DFT results

At the DFT-HSE06 level, interstitial-type H defect near the interface of a monoclinic HfO2(001) layer on non-crystalline SiO2 (4.4 Å into the amorphous SiO2 from interface 2, bonded to 1 O at charge +1, bonded to 1 Si at charge -1) (remark: one site in one model; its depth differs with its charge; this method missed its lab check) shows an effective correlation energy U (charge 0) of -2.06 eV.
At the TASK level, an N vacancy near the SiO2/Si3N4 interface (1.1 Å into the amorphous Si3N4 from interface 2, at a site bonded to 3 Si) (remark: one site in one model; the defect moves or rebonds away from this site; the same calculation in HSE06 missed its lab check) shows an effective correlation energy U (charge 0) of 0.43 eV.
According to HISS, a Si dangling bond (backed by three C) near the interface of SiO2 on the polar faces of 4H-SiC (model 2) (0.8 Å into the 4H-SiC from interface 1, the Si face, (0001), of 4H-SiC against SiO2) (remark: one site in one model; the same calculation in HSE06 failed its lab check) has an effective correlation energy U (charge 0) of 1.36 eV.
At the HISS level, an O vacancy near the interface of amorphous Al2O3 on amorphous InGa3Zn2O8 (0.3 Å into the amorphous InGa3Zn2O8 from interface 1, at a site bonded to 1 Al + 1 Ga + 1 Zn) (remark: one site in one model; includes a wider rearrangement of the stack; not converged with the cell's size; a lower structure may be missing; the same calculation in HSE06 missed its lab check) shows an effective correlation energy U (charge +1) of -1.75 eV.
At the TASK level, oxygen interstitial near the heterointerface of an amorphous Al2O3 film on amorphous InGaZnO4 (5.3 Å into the amorphous InGaZnO4 from interface 2, bonded to 1 Ga + 1 O + 1 Zn at charge +2, bonded to 1 Ga + 2 In at charge -2) (remark: one site in one model; the same calculation in HSE06 missed its lab check) shows an effective correlation energy U (charge 0) of 0.52 eV.
According to DD-PBE0, interstitial O in non-crystalline Ga-Zn oxide of metal ratio Ga:Zn = 2:1 (at a site where it rests at charge 0 as a peroxide ion, with O bonded to Ga at 1.86 Å, Ga at 1.92 Å, and O bonded to Ga at 2.04 Å, Zn at 2.11 Å) (remark: a learned potential made the glass; not checked against measurements, and a related check on crystals missed; a single hole may be bound too weakly; one site in one model; a lower form of another sort isn't counted) has an effective correlation energy U of -0.70 eV.
According to DFT-r2SCAN, interstitial O in non-crystalline In-Ga oxide of metal ratio In:Ga = 1:2 (at a site where it rests at charge 0 as a peroxide ion, with O bonded to Ga at 1.95 Å, In at 2.20 Å, and O bonded to Ga at 2.02 Å, In at 2.17 Å) (remark: a learned potential made the glass; not checked against measurements, and a related check on crystals missed; a single hole may be bound too weakly; one site in one model) has an effective correlation energy U of -0.13 eV.
At the DFT-HSE06 level, self-trapped holes (a peroxide at charge +2) in amorphous Ga-Zn oxide (Ga:Zn = 5:1) (on atoms within a few Å of an O site at the top of the valence band, originally bonded to Ga at 1.90 Å, Ga at 1.90 Å, Zn at 2.07 Å, Ga at 2.29 Å) (remark: a learned potential made the glass; not checked against measurements, and a related check on crystals missed; a single hole may be bound too weakly; one site in one model) shows an effective correlation energy U of -0.73 eV.